Formula, Space group, Case, Theory, Remark, Result, measured
Au3Ag2In2, P-1, "(001) surface, 19.8 Å film", WC, doubtful: it includes the strain energy of another functional's geometry, γ_surf 1.07 J/m^2, -
Ag₄Zn₅ (100) surface, I4/mmm, 12.4-Å-thick slab, r2SCAN+SOC, doubtful: it includes the strain energy of another functional's geometry, γ_surf 1.07 J/m^2, -
Hg₄SeTe₃, Pmn2₁, -, LDA, -, theoretical ε(lowest unoccupied) − ε(highest occupied) 0.000 eV, -
Sc2HfSiO7, Cm, "neutral O vacancy (site 2 of 5), 44-atom cell, from the pure elements", GGA-PBEsol, -, formation energy 6.52 eV, -
sodium ozonide (NaO₃), Imm2, "(110)-oriented surface, 13.4-Å-thick slab", HISS, doubtful: it includes the strain energy of another functional's geometry, γ_surf -0.03 J/m^2, -
Ir₇In, Fm3̄m, "neutral Ir vacancy (next to 12 Ir), Ir-rich environment, 32 atoms per supercell", r²SCAN, -, formation energy 2.76 eV, -
La₂Pd₃NiGa₂, P3m1, "Sr at the La position (14-fold site), substituted fraction x = 1/8", r2SCAN+rVV10+SOC, -, electronic density of states near the Fermi level (within about 0.4 eV) 0.553 states/eV per atom, -
Ca₂AuGa (010) surface, Amm2, 8.2-Å-thick slab, TM, -, electronic density of states near the Fermi level (within about 0.2 eV) 0.850 states/eV per atom, -
In₄AlP₄Sb (112̄0) surface, Cm, 6.3-Å-thick slab, r²SCAN, -, electron affinity (EA) 4.53 eV, -
Ru₂CoCuAl₂, P4/mmm, -, HSE, -, electronic density of states near the Fermi level (within about 0.2 eV) 0.676 states/eV per atom, -
TaPd5Zn4, P4/mmm, "(110) surface, 8.0 Å film", vdW-DF2, -, electron work function 4.82 eV, -
VW₄O₁₂, I4/mmm, -, r²SCAN, -, cell length a 7.528 Å; unit-cell parameter c 7.264 Å, -
tungsten (W), Im3̄m, "substitutional Pb dopant, substituted fraction x = 1/54", GGA-PBEsol, doubtful, energy of substitution 2.92 eV, -
Mn2ZnO6, P-31m, "(10-11) surface, 11.9 Å film", vdW-DF-cx, -, electronic density of states near the Fermi level (within about 0.2 eV) 0.345 states/eV per atom; degree of spin polarisation around EF 99.50 %; maximum site-projected spin moment 2.242 μB, -
Y₂ZnIn, P4/mmm, -, GGA-PBEsol, -, Debye temperature ΘD from the average sound velocity 277.5 K, -
InSbO₃, R3̄, "two-dimensional (2D) nanosheet, 2-layer-thick film", rev-vdW-DF2, -, electron affinity (EA) 2.59 eV, -
In₈GaSn₆, R3̄, -, LDA, -, electronic density of states near the Fermi level (within about 0.4 eV) 0.454 states/eV per atom, -
Ga₄NP₃, P3m1, -, r²SCAN, -, ΔEf -0.36 eV atom⁻¹, -
Cs₅AgO₂Te, P4/mmm, "neutral Ag vacancy, 36-atom simulation cell", r²SCAN, -, total spin magnetic moment of the cell 1 μB; maximum site-projected spin moment 0.310 μB, -
BaNiSb (110) surface, P2₁3, 9.7-Å-thick slab, r²SCAN, -, electronic density of states near the Fermi level (within about 0.2 eV) 0.532 states/eV per atom, -
alpha-rubidium telluride, -, -, HSE, -, average volume per atom 47.0 A^3/atom, -
La5GaTe8, I-4, "Y substituting for La (site 2 of 2), 1 in 10", r2SCAN+SOC, doubtful: it includes the strain energy of another functional's geometry, energy of substitution 0.76 eV, -
1T-TiS2, P-3m1, "Lu substituting for Ti, 1 in 9", HSE06+D3(BJ), -, theoretical largest Eg near the Fermi energy 0.754 eV; theoretical ε(lowest unoccupied) − ε(highest occupied) 0.000 eV, "undoped TiS2 (CdI2 type, P-3m1): band gap = 0.3 eV (single crystal)"
gamma-manganese dioxide (001) surface, C2/m, 10.5-Å-thick slab, GGA-PBEsol, not the ground state; doubtful, electron work function 6.66 eV, "MnO2 (β, P42/mnm): work function = 5.38 eV (pyrolytic, high vacuum after heat treatment)"
fluorite-type neptunium dihydride, -, -, MACE-MPA-0 (machine-learned potential), not the ground state, bulk modulus K 56 GPa, -
Zr₂MoB₆, P6/mmm, "Sc at the Zr position, substituted fraction x = 1/12", MACE-MPA-0 (machine-learned potential), -, energy of substitution -0.27 eV, -
Cs3RbNa2As2, P3m1, -, WC, doubtful, directionally averaged hole effective mass (harmonic mean) 2.316 m_0, -
Y₃PBi₂, P3̄m1, "neutral Y vacancy (next to 3 Bi and 3 P), 24-atom simulation cell", vdW-DF-cx, -, electronic density of states near the Fermi level (within about 0.4 eV) 0.375 states/eV per atom, -
Ni₂CuIn (100) surface, I4̄m2, 9.3-Å-thick slab, HSE, -, theoretical bandgap energy 0.00 eV, -
Y₂Ni₄SnGe₃, P4̄m2, -, GGA-PBEsol, -, electronic density of states near the Fermi level (within about 0.4 eV) 0.571 states/eV per atom, -
YGaI₂Cl₂, P1̄, -, rVV10, -, bulk modulus K 15 GPa, -
Sc3Zn2Ga, P-3m1, "Ti substituting for Sc (8-fold site), 1 in 18", HSE, -, electronic density of states near the Fermi level (within about 0.4 eV) 0.491 states/eV per atom, -